DFT results

Calculations on the (10-11) surface of Cr2Pd2C (R-3m) (7.2 Å film) with r2SCAN+rVV10 (remark: doubtful: it includes the strain energy of another functional's geometry) yield a surface energy of 1.93 J/m2.

With r²SCAN, we obtain for the (11-20) surface of ScPdGa (P-6m2) (13.1 Å film) a surface energy of 1.64 J/m2.

Calculations on the BaNiGa₃ (100) surface (I4mm, No. 107) (4.4 Å thick film) with r²SCAN yield a surface energy of 0.82 J/m2.

With mBEEF, we obtain for the RhPdAs (101̄0) surface (P6̄2m, No. 189) (22.3 Å thick film) (remark: doubtful: it includes the strain energy of another functional's geometry) a surface energy of 1.33 J/m2.

Calculations on the Zr₂N (101̄0) surface (P3̄m1, No. 164) (5.6 Å thick film) with WC (remark: doubtful: it includes the strain energy of another functional's geometry) yield a surface energy of 2.38 J/m2.

Calculations on the In₅Sn₂Bi₄ (001) surface (P2/m, No. 10) (11.0 Å thick film) with WC (remark: doubtful: it includes the strain energy of another functional's geometry) yield a surface energy of 0.38 J/m2.

Calculations on the (100) surface of ScRhCuSi2 (I-4m2) (5.7 Å film) with r²SCAN yield a surface energy of 1.90 J/m2.

Calculations on the (010) surface of Hg2Zn3S2Te3 (Imm2) (4.2 Å film) with AM05 (remark: doubtful: it includes the strain energy of another functional's geometry) yield a surface energy of 0.22 J/m2.

With DFT-LDA, we obtain for the (110) surface of TiTaIr2 (P4/mmm) (8.2 Å film) (remark: doubtful: it includes the strain energy of another functional's geometry) a surface energy of 2.95 J/m2.

Calculations on the Nb₈In (110) surface (I4/mmm, No. 139) (6.9 Å thick film) with rMS-RPBEl (remark: doubtful: it includes the strain energy of another functional's geometry) yield a surface energy of 2.58 J/m2.

Calculations on the TiCo₅ (100) surface (Cmmm, No. 65) (7.0 Å thick film) with DFT-LDA (remark: doubtful: it includes the strain energy of another functional's geometry) yield a surface energy of 3.22 J/m2.

Calculations on the Y₄InSe₃ (100) surface (I4/mmm, No. 139) (8.7 Å thick film) with HSE (remark: doubtful: it includes the strain energy of another functional's geometry) yield a surface energy of 0.62 J/m2.

Calculations on the Sc₃Co₂Zn (101) surface (P4/mmm, No. 123) (8.9 Å thick film) with MACE-MPA-0 (machine-learned potential) yield a surface energy of 1.74 J/m2.

Calculations on the (001) surface of CsLiPbSe2 (C2/m) (9.8 Å film) with DFT-LDA (remark: doubtful: it includes the strain energy of another functional's geometry) yield a surface energy of 0.16 J/m2.

With EAM (force field), we obtain for the Au₅Al (101̄0) surface (P6̄2m, No. 189) (4.3 Å thick film) a surface energy of 1.18 J/m2.

With WC, we obtain for the L12 Ni₃Ge (311) surface (5.3 Å thick film) (remark: doubtful: it includes the strain energy of another functional's geometry) a surface energy of 2.61 J/m2.

With MACE-MPA-0 (machine-learned potential), we obtain for the Hf₃Cu₄Si₂ (101̄0) surface (P6̄2m, No. 189) (21.6 Å thick film) a surface energy of 2.10 J/m2.

With r²SCAN, we obtain for the CaY₂Cu (110) surface (P4/mmm, No. 123) (7.4 Å thick film) a surface energy of 0.82 J/m2.

Calculations on the Ta₂Nb₂CN (112̄0) surface (P3m1, No. 156) (6.2 Å thick film) with r²SCAN yield a surface energy of 3.19 J/m2.

With r2SCAN+SOC, we obtain for the Mg₂La₃Au₃Sn (010) surface (Amm2, No. 38) (13.1 Å thick film) (remark: doubtful: it includes the strain energy of another functional's geometry) a surface energy of 1.18 J/m2.

With r²SCAN, we obtain for the CaAl₂O₄ (010) surface (P2₁/m, No. 11) (9.4 Å thick film) a surface energy of 1.11 J/m2.

Calculations on the Mg₄YPt₂ (001) surface (P4₂/mnm, No. 136) (6.7 Å thick film) with PET-OMAD-S (machine-learned potential) yield a surface energy of 1.09 J/m2.

With r²SCAN, we obtain for the MgIr₂Sn₂ (0001) surface (P3̄m1, No. 164) (10.8 Å thick film) a surface energy of 0.89 J/m2.

With GGA-PBEsol, we obtain for the Ir₃Zn₇ (100) surface (C2/m, No. 12) (13.3 Å thick film) a surface energy of 1.95 J/m2.

With r2SCAN+rVV10, we obtain for the AuSn (100) surface (Pnma, No. 62) (8.7 Å thick film) a surface energy of 0.88 J/m2.

With GGA-PBEsol, we obtain for the (110) surface of ErAg2In (Fm-3m) (7.3 Å film) a surface energy of 0.98 J/m2.

With GGA-PBEsol, we obtain for the Zr₅NbC₅ (100) surface (C2/m, No. 12) (4.9 Å thick film) a surface energy of 3.81 J/m2.

Calculations on the HgGeSe (110) surface (Pmn2₁, No. 31) (9.9 Å thick film) with DFT-LDA (remark: doubtful: it includes the strain energy of another functional's geometry) yield a surface energy of 0.34 J/m2.

With LAK, we obtain for the CsAcSSe (112̄0) surface (R3m, No. 160) (8.9 Å thick film) (remark: doubtful: it includes the strain energy of another functional's geometry) a surface energy of 0.57 J/m2.

With GGA-PBEsol, we obtain for the Zr₂Si (100) surface (I4/mmm, No. 139) (3.9 Å thick film) a surface energy of 2.00 J/m2.

Calculations on the ScCoP (010) surface (Pnma, No. 62) (3.7 Å thick film) with r²SCAN yield a surface energy of 2.00 J/m2.

Calculations on the Li₂AgAsS₄ (100) surface (I4̄2m, No. 121) (13.9 Å thick film) with GAM (remark: doubtful: it includes the strain energy of another functional's geometry) yield a surface energy of 0.45 J/m2.